Relaxed structures from a DFT study of interstitial Ru in Mg3CdTe4 (P-43m)

They can include metastable forms and reference structures, such as a clean host or a free molecule. Learned potentials proposed many of the starting structures, and made any amorphous part.

A periodic cell (Cd6Mg18RuTe24, atomic moments summing to 1.8 μB), relaxed in r2SCAN+rVV10:
49
Lattice="6.4584 -6.4584 6.4584 6.4584 -6.4584 -6.4584 6.4584 12.9167 0" pbc="T T T"
Te 8.117 -4.838 -4.854
Te 11.281 4.771 -4.825
Te 11.175 -1.594 -4.733
Mg 9.738 -6.434 -3.258
Mg 13.055 3.247 -3.281
Mg 9.731 6.508 -3.275
Mg 6.534 -3.227 -3.239
Mg 9.589 0.174 -3.132
Mg 6.611 3.117 -3.134
Ru 9.418 2.974 -2.972
Te 8.162 -8.062 -1.656
Te 4.899 -4.83 -1.673
Te 11.314 -4.801 -1.652
Te 14.564 -1.584 -1.709
Te 11.49 1.641 -1.661
Te 8.119 -1.624 -1.613
Te 4.831 1.623 -1.617
Te 8.086 5.001 -1.637
Mg 9.6 3.118 -0.172
Mg 9.73 -9.707 -0.058
Cd 12.831 -6.559 -0.052
Mg 3.27 -3.24 -0.084
Mg 16.183 -3.195 -0.142
Mg 9.714 -3.238 0.01
Cd 6.442 -0.032 0.012
Mg 3.245 3.249 0.002
Cd 12.905 6.395 -0.006
Cd 6.482 12.882 -0.019
Cd 12.931 -0.142 0.098
Cd 6.316 6.48 0.113
Te 14.568 -4.804 1.428
Te 11.231 4.731 1.532
Te 8.145 8.082 1.55
Te 8.097 -4.858 1.603
Te 4.818 -1.68 1.629
Te 8.085 1.622 1.615
Te 14.581 1.629 1.561
Te 11.277 -8.132 1.661
Te 11.319 -1.741 1.723
Mg 12.932 3.225 3.138
Mg 9.74 6.446 3.136
Mg 9.693 -6.446 3.226
Mg 6.49 -3.254 3.207
Mg 9.701 -0.012 3.193
Mg 6.466 3.259 3.189
Te 8.108 -1.64 4.802
Te 11.322 1.623 4.754
Te 14.555 4.8 4.77
Te 11.316 8.055 4.783

A periodic cell (Cd6Mg18RuTe24, charge -2), relaxed in r2SCAN+rVV10:
49
Lattice="6.4584 -6.4584 6.4584 6.4584 -6.4584 -6.4584 6.4584 12.9167 0" pbc="T T T"
Te 8.064 -4.814 -4.82
Te 11.256 -1.728 -4.792
Te 8.093 1.525 -4.766
Te 11.249 4.823 -4.828
Mg 9.675 -6.481 -3.256
Mg 6.394 -3.224 -3.255
Mg 9.698 -0.098 -3.161
Mg 6.46 3.102 -3.15
Mg 12.873 3.221 -3.221
Mg 9.593 6.35 -3.184
Te 14.593 -1.735 -1.672
Te 11.165 1.706 -1.71
Te 11.209 8.101 -1.682
Te 11.264 -4.907 -1.612
Te 8.053 -1.716 -1.593
Te 4.766 1.542 -1.574
Te 17.671 1.652 -1.624
Te 14.508 4.847 -1.641
Te 8.068 4.719 -1.539
Cd 13.038 -6.577 -0.084
Mg 3.135 3.267 -0.064
Cd 6.432 -6.361 -0.03
Mg 9.688 -3.301 0.032
Cd 13.031 -0.078 -0.021
Cd 19.321 0.031 0.003
Mg 16.072 3.244 0.035
Cd 6.431 6.399 0.029
Mg 9.579 9.662 -0.04
Mg 16.118 -3.311 0.054
Cd 6.418 -0.071 0.054
Mg 9.658 3.094 0.147
Ru 12.31 2.368 0.662
Te 11.302 4.865 1.535
Te 11.276 -8.055 1.6
Te 11.347 -1.857 1.642
Te 4.757 -1.733 1.638
Te 8.051 -4.822 1.681
Te 8.033 1.477 1.724
Te 8.067 8.054 1.663
Te 14.65 1.776 1.854
Mg 10.843 0.868 2.125
Mg 9.633 -6.503 3.238
Mg 6.443 3.131 3.242
Mg 9.713 6.392 3.207
Mg 6.477 -3.184 3.335
Mg 12.715 3.169 3.262
Te 8.221 -1.565 4.679
Te 14.429 4.819 4.814
Te 11.196 1.521 4.918

A periodic cell (Cd6Mg18RuTe24, charge -2), relaxed in r2SCAN+rVV10:
49
Lattice="6.4584 -6.4584 6.4584 6.4584 -6.4584 -6.4584 6.4584 12.9167 0" pbc="T T T"
Cd 12.774 6.45 -6.358
Te 8.057 -4.798 -4.823
Te 8.015 1.595 -4.757
Te 11.142 4.85 -4.729
Mg 12.776 -3.158 -3.273
Mg 9.744 -0.062 -3.278
Mg 9.628 -6.456 -3.24
Mg 6.464 -3.207 -3.199
Mg 6.43 3.23 -3.153
Mg 12.828 3.253 -3.174
Mg 9.529 6.53 -3.135
Ru 8.983 9.117 -2.6
Te 4.886 -4.795 -1.629
Te 11.232 -4.833 -1.619
Te 14.457 -1.669 -1.587
Te 8.08 -1.587 -1.615
Te 11.204 1.626 -1.584
Te 17.687 1.639 -1.616
Te 4.77 1.654 -1.586
Te 14.477 4.883 -1.614
Te 1.612 -1.47 -1.538
Te 8.03 4.746 -1.54
Cd 7.463 7.571 -1.036
Cd 12.848 -6.478 0.044
Mg 9.63 -3.231 0.005
Cd 6.396 0.001 0.035
Mg 16.063 3.242 -0.033
Mg 9.583 9.628 0.006
Mg 16.049 -3.234 0.074
Cd 12.818 -0.046 0.052
Mg 9.633 3.21 0.077
Mg 3.272 3.308 0.12
Cd 12.791 6.437 0.081
Te 14.452 1.683 1.533
Te 4.924 4.966 1.526
Te 8.042 -4.811 1.644
Te 4.765 -1.659 1.642
Te 11.187 -8.12 1.685
Te 11.193 -1.669 1.709
Te 8.012 1.613 1.703
Te 11.222 4.801 1.734
Te 8.013 8.103 1.781
Mg 6.403 -3.234 3.247
Mg 9.632 -6.416 3.267
Mg 9.603 -0.009 3.305
Mg 9.596 6.444 3.287
Mg 12.887 3.221 3.368
Te 8.024 -1.678 4.888
Te 11.105 1.639 4.889

A periodic cell (Cd6Mg18RuTe24, charge -2, atomic moments summing to 1.6 μB), relaxed in r2SCAN+rVV10:
49
Lattice="6.4584 -6.4584 6.4584 6.4584 -6.4584 -6.4584 6.4584 12.9167 0" pbc="T T T"
Cd 12.791 6.458 -6.349
Te 8.103 -4.796 -4.858
Te 8.019 1.592 -4.777
Te 11.157 4.867 -4.704
Mg 6.536 -3.166 -3.26
Mg 12.775 -3.138 -3.282
Mg 9.751 -0.037 -3.293
Mg 9.655 -6.431 -3.237
Mg 6.428 3.202 -3.18
Mg 12.825 3.268 -3.112
Mg 9.48 6.497 -3.072
Ru 9.023 9.089 -2.51
Te 8.032 -7.996 -1.609
Te 11.244 -4.805 -1.628
Te 4.961 -4.706 -1.645
Te 14.454 -1.681 -1.569
Te 8.104 -1.557 -1.627
Te 4.76 1.648 -1.61
Te 11.175 1.643 -1.564
Te 17.723 1.643 -1.614
Te 8.016 4.674 -1.537
Cd 7.45 7.524 -0.979
Mg 16.089 3.264 -0.059
Cd 12.849 -6.48 0.023
Mg 9.645 -3.205 -0.009
Cd 6.361 -0.022 0.013
Cd 12.799 -0.031 0.015
Mg 16.057 -3.222 0.09
Mg 9.611 3.199 0.115
Mg 3.294 3.333 0.087
Cd 12.782 6.44 0.072
Mg 9.447 9.546 0.102
Te 14.508 1.658 1.49
Te 4.928 4.985 1.517
Te 8.031 -4.783 1.606
Te 4.718 -1.681 1.625
Te 11.206 -8.099 1.664
Te 11.203 -1.652 1.707
Te 7.966 1.596 1.693
Te 11.241 4.785 1.749
Te 7.953 8.036 1.907
Mg 9.631 -6.388 3.217
Mg 6.401 -3.219 3.225
Mg 9.577 -0.001 3.287
Mg 9.622 6.425 3.344
Mg 12.887 3.113 3.369
Te 8.064 -7.896 4.862
Te 8.024 -1.679 4.863
Te 11.058 1.631 4.889

A periodic cell (Cd6Mg18RuTe24, atomic moments summing to 1.8 μB), relaxed in r2SCAN+rVV10 with forces of up to 0.13 eV/Å left:
49
Lattice="6.4584 -6.4584 6.4584 6.4584 -6.4584 -6.4584 6.4584 12.9167 0" pbc="T T T"
Cd 12.758 6.526 -6.313
Te 8.079 -4.806 -4.818
Te 11.187 4.821 -4.759
Te 8.033 1.608 -4.735
Mg 12.755 -3.138 -3.272
Mg 9.75 -0.08 -3.282
Mg 9.648 -6.44 -3.206
Mg 6.482 -3.175 -3.243
Mg 6.397 3.217 -3.173
Mg 12.822 3.225 -3.171
Mg 9.573 6.386 -3.135
Ru 9.048 9.135 -2.622
Te 4.884 -4.805 -1.599
Te 11.233 -4.812 -1.61
Te 14.464 -1.661 -1.573
Te 8.073 -1.595 -1.623
Te 11.19 1.643 -1.572
Te 17.678 1.626 -1.624
Te 4.753 1.652 -1.575
Te 14.477 4.851 -1.624
Te 8.002 4.776 -1.545
Cd 7.429 7.523 -1.003
Mg 9.649 -9.648 -0.026
Cd 12.886 -6.428 0.021
Mg 9.624 -3.226 -0.001
Cd 12.729 -0.105 -0.004
Cd 6.425 0.023 0.013
Mg 16.04 -3.246 0.078
Mg 9.589 3.196 0.084
Mg 3.291 3.342 0.13
Cd 12.879 6.372 0.126
Mg 9.6 9.673 0.131
Te 4.953 5.003 1.513
Te 8.016 -4.795 1.646
Te 14.467 1.631 1.558
Te 11.211 -8.085 1.665
Te 11.176 -1.669 1.717
Te 4.786 -1.614 1.654
Te 7.998 1.625 1.723
Te 11.189 4.811 1.696
Te 8.009 8.09 1.739
Mg 9.662 -6.38 3.23
Mg 6.399 -3.207 3.267
Mg 9.583 -0.02 3.296
Mg 12.76 3.199 3.314
Mg 9.586 6.431 3.291
Te 8.016 -7.959 4.872
Te 8.029 -1.673 4.899
Te 11.145 1.625 4.89

A periodic cell (Cd6Mg18RuTe24, charge -1, atomic moments summing to 0.9 μB), relaxed in r2SCAN+rVV10:
49
Lattice="6.4584 -6.4584 6.4584 6.4584 -6.4584 -6.4584 6.4584 12.9167 0" pbc="T T T"
Te 8.067 -4.82 -4.841
Te 8.03 1.606 -4.76
Te 11.173 4.837 -4.736
Mg 12.767 -3.142 -3.269
Mg 9.742 -0.07 -3.288
Mg 9.64 -6.446 -3.224
Mg 6.491 -3.19 -3.243
Mg 6.416 3.22 -3.17
Mg 12.824 3.237 -3.161
Mg 9.531 6.452 -3.143
Ru 9.04 9.115 -2.567
Te 4.891 -4.758 -1.617
Te 11.227 -4.815 -1.617
Te 14.452 -1.66 -1.565
Te 8.079 -1.589 -1.624
Te 1.604 -1.496 -1.552
Te 11.177 1.642 -1.58
Te 17.671 1.646 -1.623
Te 4.758 1.654 -1.587
Te 14.483 4.863 -1.619
Te 8.008 4.759 -1.54
Cd 7.465 7.548 -1.004
Cd 12.858 -6.448 0.03
Mg 9.622 -3.226 0.005
Cd 12.746 -0.062 0.022
Cd 6.405 0.01 0.018
Mg 16.08 3.258 -0.01
Mg 16.061 -3.237 0.07
Cd 19.21 0.023 0.092
Mg 9.603 3.21 0.091
Mg 3.284 3.322 0.126
Cd 12.828 6.413 0.072
Mg 9.552 9.635 0.123
Te 14.488 1.615 1.536
Te 4.938 4.985 1.517
Te 8.015 -4.801 1.638
Te 11.197 -8.095 1.679
Te 11.18 -1.668 1.717
Te 4.774 -1.639 1.653
Te 7.999 1.617 1.716
Te 11.222 4.807 1.712
Te 7.984 8.06 1.791
Mg 9.632 -6.397 3.248
Mg 6.405 -3.213 3.262
Mg 9.599 -0.004 3.31
Mg 12.873 3.192 3.291
Mg 9.598 6.423 3.302
Te 8.031 -1.669 4.9
Te 11.15 1.658 4.866

A periodic cell (Cd6Mg18RuTe24, charge +3, atomic moments summing to 0.8 μB), relaxed in r2SCAN+rVV10 with forces of up to 0.26 eV/Å left:
49
Lattice="6.4584 -6.4584 6.4584 6.4584 -6.4584 -6.4584 6.4584 12.9167 0" pbc="T T T"
Te 11.312 -1.706 -4.774
Te 8.083 1.651 -4.794
Te 11.264 4.811 -4.762
Te 8.384 -4.443 -4.458
Mg 6.135 -3.212 -3.253
Mg 9.719 -6.632 -3.233
Mg 9.706 0.081 -3.213
Mg 12.89 3.195 -3.216
Mg 9.602 6.425 -3.231
Ru 9.872 -2.923 -2.911
Te 11.312 -4.816 -1.72
Te 7.919 -1.639 -1.676
Te 4.802 1.578 -1.691
Te 14.505 4.81 -1.664
Te 11.28 -11.218 -1.635
Te 14.626 -1.606 -1.587
Te 11.287 1.614 -1.613
Te 8.075 4.722 -1.636
Te 11.194 8.024 -1.628
Te 8.126 11.244 -1.644
Mg 3.276 3.257 -0.16
Cd 6.747 6.688 -0.239
Mg 16.156 -3.237 0.043
Cd 12.946 0.004 -0.01
Mg 9.754 3.25 0.016
Mg 16.036 3.192 -0.029
Cd 12.892 6.436 -0.035
Mg 9.665 9.636 0.014
Mg 9.687 -3.225 0.061
Cd 13.142 -6.658 0.185
Cd 6.343 0.189 0.163
Te 11.153 -8.04 1.526
Te 8.059 -4.825 1.567
Te 4.849 -1.683 1.578
Te 11.292 -1.63 1.592
Te 8.178 1.632 1.634
Te 14.527 1.616 1.648
Te 11.311 4.836 1.651
Te 8.101 8.088 1.7
Mg 9.6 -6.438 3.183
Mg 6.472 -3.26 3.182
Mg 12.849 -3.23 3.211
Mg 9.746 -0.018 3.21
Mg 12.903 3.202 3.217
Mg 9.732 6.453 3.229
Mg 6.675 3.251 3.256
Te 8.09 -1.631 4.749
Te 11.256 1.625 4.853
Cd 12.558 6.102 6.111

A periodic cell (Cd6Mg18RuTe24, charge +3, atomic moments summing to 0.8 μB), relaxed in r2SCAN+rVV10 with forces of up to 0.21 eV/Å left:
49
Lattice="6.4584 -6.4584 6.4584 6.4584 -6.4584 -6.4584 6.4584 12.9167 0" pbc="T T T"
Te 11.171 4.802 -4.866
Te 8.084 -4.767 -4.838
Te 11.28 -1.63 -4.752
Te 8.07 1.596 -4.791
Mg 6.417 -3.202 -3.269
Mg 9.626 6.446 -3.26
Mg 9.703 -6.261 -3.22
Mg 12.915 -3.223 -3.194
Mg 9.636 -0.021 -3.203
Mg 6.461 3.207 -3.229
Mg 12.63 3.157 -3.25
Te 14.652 4.639 -1.892
Te 11.344 7.994 -1.719
Te 11.316 -4.805 -1.587
Te 8.08 -1.724 -1.621
Te 14.554 -1.633 -1.641
Te 4.792 1.649 -1.601
Te 11.209 1.566 -1.563
Te 8.139 4.784 -1.62
Te 11.445 -11.394 -1.481
Cd 6.773 0.279 -0.274
Cd 6.183 6.168 -0.272
Mg 9.731 9.614 -0.189
Cd 12.943 -6.468 -0.002
Mg 16.048 -3.286 -0.006
Mg 9.759 -3.191 0.031
Cd 12.928 -0.035 -0.005
Mg 3.24 3.279 0.024
Mg 9.672 3.197 0.057
Mg 16.137 3.227 0.07
Cd 6.262 -6.226 0.283
Cd 6.711 12.629 0.255
Te 11.276 -8.079 1.6
Te 14.539 1.623 1.607
Te 8.183 -4.827 1.651
Te 11.324 -1.628 1.665
Te 8.094 1.628 1.72
Te 11.311 4.773 1.655
Te 4.669 -1.806 1.78
Te 8.207 8.228 1.764
Mg 9.751 -6.481 3.241
Mg 9.736 -0.017 3.232
Mg 12.954 3.18 3.233
Mg 6.597 -3.255 3.281
Mg 9.745 6.375 3.281
Ru 9.891 9.439 3.407
Te 8.13 -8.12 4.776
Te 8.129 -1.609 4.834
Te 11.277 1.679 4.837

A periodic cell (Cd6Mg18RuTe24, charge +1, atomic moments summing to 2.5 μB), relaxed in r2SCAN+rVV10:
49
Lattice="6.4584 -6.4584 6.4584 6.4584 -6.4584 -6.4584 6.4584 12.9167 0" pbc="T T T"
Te 11.401 4.847 -4.881
Te 8.117 -4.812 -4.826
Te 11.29 -1.643 -4.833
Mg 9.707 -6.469 -3.253
Mg 9.66 -0.05 -3.256
Ru 9.591 3.367 -3.324
Mg 9.695 6.409 -3.26
Mg 6.466 -3.238 -3.235
Mg 13.015 3.242 -3.247
Te 11.265 -4.774 -1.674
Te 4.822 1.661 -1.677
Te 11.261 1.669 -1.711
Te 11.275 8.068 -1.681
Te 8.128 -8.082 -1.628
Te 8.082 -1.634 -1.637
Te 14.56 -1.615 -1.65
Te 8.024 4.885 -1.572
Cd 12.784 -6.549 -0.153
Mg 9.705 -9.677 0.013
Cd 6.464 -6.439 -0.038
Mg 3.268 -3.234 -0.033
Mg 9.672 -3.217 0.002
Mg 16.136 -3.196 0.017
Cd 6.436 0.024 -0.045
Cd 12.967 -0.02 0.024
Mg 3.241 3.23 -0.021
Mg 9.674 3.25 -0.004
Cd 6.316 6.627 0.095
Te 11.292 -8.084 1.648
Te 14.511 -4.871 1.588
Te 8.085 -4.819 1.617
Te 4.834 -1.622 1.599
Te 11.28 -1.606 1.611
Te 8.091 1.634 1.596
Te 14.567 1.629 1.628
Te 11.311 4.813 1.593
Te 8.15 8.085 1.618
Mg 9.68 -6.437 3.209
Mg 6.463 -3.209 3.192
Mg 12.921 -3.2 3.205
Mg 9.674 0.019 3.201
Mg 6.494 3.232 3.205
Mg 12.923 3.232 3.206
Mg 9.731 6.427 3.203
Te 8.115 -8.111 4.796
Te 4.808 -4.794 4.788
Te 8.112 -1.631 4.802
Te 11.238 1.685 4.793
Cd 6.583 -6.321 6.304

A periodic cell (Cd6Mg18RuTe24, charge +1, atomic moments summing to 2.6 μB), relaxed in r2SCAN+rVV10:
49
Lattice="6.4584 -6.4584 6.4584 6.4584 -6.4584 -6.4584 6.4584 12.9167 0" pbc="T T T"
Te 8.05 -4.864 -4.89
Te 8.145 1.661 -4.83
Te 11.484 4.954 -4.751
Mg 9.707 -0.015 -3.261
Mg 9.719 -6.44 -3.237
Mg 6.476 -3.203 -3.229
Mg 12.99 3.104 -3.246
Mg 9.625 6.446 -3.247
Ru 6.673 -6.345 -2.922
Te 11.309 -4.805 -1.66
Te 8.135 -1.652 -1.657
Te 11.3 1.609 -1.667
Te 14.695 4.658 -1.682
Te 8.124 4.766 -1.663
Te 11.196 8.147 -1.679
Te 14.655 -1.645 -1.621
Te 4.831 1.63 -1.635
Cd 13.003 -6.408 -0.07
Cd 12.94 -0.037 -0.067
Cd 6.475 6.412 -0.077
Cd 6.533 -6.474 -0.035
Mg 9.745 -3.206 -0.007
Cd 6.526 0.022 -0.049
Mg 9.733 3.205 -0.016
Mg 3.327 3.271 0.012
Mg 9.851 -9.742 0.115
Mg 3.237 -3.151 0.103
Mg 16.236 -3.199 0.062
Te 11.385 -8.026 1.613
Te 8.124 -4.823 1.585
Te 4.89 -1.57 1.623
Te 11.322 -1.612 1.631
Te 8.144 1.627 1.625
Te 14.567 1.607 1.572
Te 11.353 4.819 1.572
Te 8.124 8.029 1.562
Te 4.897 4.822 1.655
Mg 9.733 -6.441 3.183
Mg 6.516 -3.197 3.184
Mg 12.916 -3.248 3.208
Mg 9.73 0.012 3.239
Mg 6.544 3.222 3.238
Mg 12.945 3.191 3.175
Mg 9.724 6.424 3.166
Te 8.182 -8.156 4.737
Te 4.827 -4.792 4.73
Te 8.154 -1.657 4.825
Te 11.318 1.667 4.839
Cd 6.51 -6.465 6.185

A periodic cell (Cd6Mg18RuTe24, atomic moments summing to 1.9 μB), relaxed in r2SCAN+rVV10:
49
Lattice="6.4584 -6.4584 6.4584 6.4584 -6.4584 -6.4584 6.4584 12.9167 0" pbc="T T T"
Te 8.105 1.627 -4.852
Te 8.197 -4.808 -4.802
Te 11.275 -1.711 -4.804
Te 11.328 4.841 -4.822
Mg 9.656 -6.527 -3.176
Mg 6.496 -3.218 -3.235
Mg 12.971 -3.182 -3.167
Mg 9.662 -0.036 -3.239
Mg 12.914 3.196 -3.236
Mg 9.704 6.453 -3.235
Te 4.841 -4.82 -1.651
Te 11.253 -4.798 -1.694
Te 11.26 1.612 -1.651
Te 4.787 1.665 -1.701
Te 8.099 4.81 -1.659
Te 8.037 -1.583 -1.593
Te 14.592 -1.606 -1.592
Te 14.525 4.775 -1.602
Cd 12.895 -6.423 -0.05
Mg 3.222 3.253 -0.063
Mg 9.71 -9.712 0.009
Mg 9.661 -3.213 -0.022
Mg 16.189 -3.227 0.015
Cd 0.084 0.021 0.02
Cd 6.375 0.048 0.006
Cd 12.912 0.021 0.002
Mg 9.665 3.212 -0.011
Cd 6.45 6.395 0.008
Cd 12.889 6.44 0.001
Mg 9.679 9.667 -0.012
Te 11.313 -8.097 1.609
Te 8.086 -4.837 1.609
Te 11.272 -1.626 1.611
Te 14.557 1.632 1.644
Te 11.266 4.798 1.637
Te 8.092 8.056 1.628
Te 4.784 -1.646 1.655
Ru 4.765 1.701 1.748
Te 8.055 1.661 1.658
Mg 9.683 -6.484 3.188
Mg 6.467 -3.232 3.213
Mg 12.928 -3.223 3.185
Mg 9.679 0.008 3.212
Mg 12.911 3.215 3.238
Mg 9.716 6.465 3.24
Te 8.105 -8.103 4.811
Te 4.866 -4.831 4.838
Te 8.078 -1.615 4.799
Te 11.289 1.607 4.834

A periodic cell (Cd6Mg18RuTe24, atomic moments summing to 1.8 μB), relaxed in r2SCAN+rVV10 with forces of up to 0.12 eV/Å left:
49
Lattice="6.4584 -6.4584 6.4584 6.4584 -6.4584 -6.4584 6.4584 12.9167 0" pbc="T T T"
Te 8.073 -4.844 -4.823
Te 11.243 -1.613 -4.811
Te 8.08 1.639 -4.823
Te 11.298 4.83 -4.829
Mg 9.721 -6.465 -3.266
Mg 12.903 3.177 -3.259
Mg 6.475 -3.217 -3.235
Mg 12.865 -3.218 -3.212
Mg 9.664 0.018 -3.198
Mg 6.474 3.241 -3.209
Mg 9.68 6.445 -3.246
Te 4.726 -4.726 -1.686
Te 14.559 -1.629 -1.68
Te 14.541 4.819 -1.71
Te 11.224 -4.808 -1.61
Te 8.099 -1.652 -1.6
Te 4.816 1.683 -1.607
Te 11.242 1.675 -1.601
Te 8.116 4.828 -1.605
Te 17.411 1.931 -1.514
Cd 12.869 6.5 -0.248
Cd 12.936 -6.436 -0.064
Cd 12.871 -0.046 -0.07
Mg 3.163 -3.159 0.035
Mg 16.121 -3.197 0.011
Cd 6.473 0.033 -0.017
Cd 19.283 0.086 -0.037
Mg 3.177 3.254 0.015
Cd 6.43 6.451 -0.014
Mg 9.621 -3.266 0.093
Mg 9.705 3.292 0.095
Mg 15.919 3.44 0.263
Te 7.991 -4.976 1.645
Te 11.269 -1.653 1.647
Te 4.863 -1.626 1.606
Te 14.461 1.559 1.648
Te 11.426 4.913 1.646
Te 8.086 8.061 1.608
Te 11.339 -8.023 1.657
Te 8.078 1.667 1.659
Mg 9.664 -0.007 3.22
Mg 9.753 6.505 3.249
Mg 9.736 -6.433 3.252
Mg 6.385 -3.315 3.258
Mg 12.889 3.17 3.251
Ru 6.115 -6.112 3.694
Te 14.542 4.827 4.719
Te 8.061 -1.66 4.776
Te 11.228 1.629 4.84

A periodic cell (Cd6Mg18RuTe24, charge -2), relaxed in r2SCAN+rVV10:
49
Lattice="6.4584 -6.4584 6.4584 6.4584 -6.4584 -6.4584 6.4584 12.9167 0" pbc="T T T"
Cd 6.495 -6.382 -6.425
Te 8.109 -4.695 -4.785
Te 11.303 -1.6 -4.797
Te 8.14 1.751 -4.814
Te 11.315 4.878 -4.789
Mg 9.666 6.546 -3.259
Mg 9.664 -6.332 -3.16
Mg 6.469 -3.096 -3.205
Mg 9.687 0.063 -3.236
Mg 12.952 3.252 -3.204
Mg 6.435 3.209 -3.109
Te 4.69 1.601 -1.755
Te 8.228 -8.161 -1.715
Te 4.764 -4.691 -1.68
Te 14.613 -1.617 -1.667
Te 11.304 -4.722 -1.583
Te 1.717 -1.493 -1.552
Te 8.107 -1.523 -1.597
Te 11.313 1.642 -1.616
Te 8.163 4.833 -1.623
Te 11.293 -11.163 -1.512
Cd 6.324 0.131 -0.066
Cd 12.774 6.537 -0.067
Mg 16.239 -3.182 -0.023
Mg 9.666 -3.145 0.05
Cd 12.92 -0.088 -0.011
Mg 3.323 3.233 -0.041
Cd 6.514 6.451 0.008
Cd 12.936 -6.38 0.056
Mg 3.237 -3.125 0.054
Mg 9.734 3.236 0.055
Mg 9.702 -9.54 0.176
Ru 13.513 4.105 0.639
Te 7.983 -4.584 1.633
Te 8.077 1.62 1.624
Te 14.499 1.61 1.557
Te 8.121 8.114 1.643
Te 11.323 -7.905 1.747
Te 11.3 -1.624 1.7
Te 4.803 -1.51 1.7
Te 11.177 4.712 1.853
Mg 8.505 -7.301 2.104
Mg 6.501 3.253 3.224
Mg 6.434 -3.093 3.321
Mg 9.726 0.069 3.252
Mg 13.095 3.315 3.27
Mg 9.775 6.584 3.289
Te 11.388 1.66 4.832
Te 8.135 -1.529 4.891

A periodic cell (Cd6Mg18RuTe24, atomic moments summing to 1.9 μB), relaxed in r2SCAN+rVV10:
49
Lattice="6.4584 -6.4584 6.4584 6.4584 -6.4584 -6.4584 6.4584 12.9167 0" pbc="T T T"
Cd 6.501 -6.429 -6.434
Te 8.169 -4.803 -4.805
Te 11.271 -1.692 -4.802
Te 8.088 1.64 -4.819
Te 11.303 4.852 -4.806
Mg 9.652 -6.492 -3.178
Mg 6.481 -3.219 -3.225
Mg 12.946 -3.193 -3.175
Mg 9.671 -0.017 -3.227
Mg 12.905 3.223 -3.215
Mg 9.691 6.474 -3.218
Te 11.252 -4.797 -1.671
Te 11.291 -11.268 -1.605
Te 4.827 -4.803 -1.628
Te 8.059 -1.601 -1.597
Te 14.563 -1.609 -1.588
Te 11.262 1.624 -1.629
Te 4.782 1.673 -1.64
Te 8.092 4.831 -1.638
Te 14.519 4.811 -1.594
Mg 9.684 -9.682 0.028
Cd 12.881 -6.418 -0.007
Mg 9.666 -3.218 0.007
Mg 16.163 -3.216 0.031
Cd 6.415 0.013 0.005
Cd 12.902 0.018 0.025
Mg 9.662 3.228 0.003
Mg 3.197 3.277 -0.041
Cd 6.447 6.424 0.02
Cd 12.882 6.462 0.022
Mg 9.663 9.691 0.005
Te 11.288 -8.081 1.646
Te 8.073 -4.821 1.641
Te 11.261 -1.623 1.645
Te 8.08 8.082 1.648
Te 4.774 -1.625 1.666
Te 14.539 1.647 1.661
Ru 4.777 1.681 1.672
Te 8.054 1.667 1.662
Te 11.251 4.821 1.652
Mg 9.671 -6.458 3.234
Mg 6.443 -3.215 3.234
Mg 12.911 -3.216 3.231
Mg 9.664 0.021 3.234
Mg 12.889 3.23 3.248
Mg 9.689 6.476 3.258
Te 8.055 -1.598 4.819
Te 14.537 4.826 4.826
Te 11.272 1.624 4.851

A periodic cell (Cd6Mg18RuTe24, atomic moments summing to 1.8 μB), relaxed in r2SCAN+rVV10:
49
Lattice="6.4584 -6.4584 6.4584 6.4584 -6.4584 -6.4584 6.4584 12.9167 0" pbc="T T T"
Te 7.892 -4.825 -4.813
Te 11.27 -1.437 -4.806
Te 11.258 4.83 -4.834
Ru 9.937 -3.487 -3.454
Mg 9.776 -6.302 -3.326
Mg 6.342 -3.2 -3.206
Mg 9.666 0.141 -3.203
Mg 12.919 3.284 -3.212
Mg 9.682 6.484 -3.244
Te 8.163 -8.019 -1.715
Te 1.674 -1.672 -1.656
Te 8.148 -1.677 -1.701
Te 14.484 -1.703 -1.716
Te 8.125 4.792 -1.653
Te 4.842 1.617 -1.611
Te 17.7 1.635 -1.626
Te 11.298 1.696 -1.592
Te 11.243 8.09 -1.59
Te 11.301 -4.845 -1.454
Cd 12.94 -0.031 -0.057
Cd 6.553 6.5 -0.092
Mg 9.651 -9.649 -0.018
Cd 13.058 -6.605 0.016
Cd 6.497 -6.478 -0.047
Mg 16.099 -3.198 -0.015
Cd 6.5 -0.042 -0.024
Mg 9.676 -3.212 0.082
Mg 9.691 3.24 0.066
Mg 9.683 9.687 0.066
Mg 3.348 3.105 0.196
Te 11.235 -8.047 1.626
Te 14.497 -4.776 1.628
Te 4.851 -1.625 1.649
Te 11.27 -1.57 1.648
Te 14.539 1.631 1.601
Te 11.305 4.857 1.643
Te 8.038 -4.809 1.652
Te 8.081 1.612 1.651
Te 8.069 8.099 1.672
Mg 6.301 3.143 3.139
Mg 9.666 -6.407 3.232
Mg 12.861 -3.2 3.232
Mg 12.91 3.215 3.212
Mg 9.659 6.437 3.243
Mg 6.45 -3.217 3.285
Mg 9.667 0.005 3.285
Te 11.273 1.661 4.844
Te 8.216 -1.759 4.878
Cd 12.871 6.361 6.345
